Task: estimate the strained cells' levels (r2SCAN, without spin-orbit coupling) result for wurtz-stannite CdCu<sub>2</sub>S<sub>4</sub>Si.
Answer: deformation potential E<sub>def</sub> of the valence band 1.2 eV

Task: estimate the HSE06 hybrid DFT result for Ba<sub>3</sub>C<sub>3</sub>N<sub>3</sub>Rh (P6<sub>3</sub>/m, hexagonal).
Answer: computed E<sub>gap</sub> 0.97 eV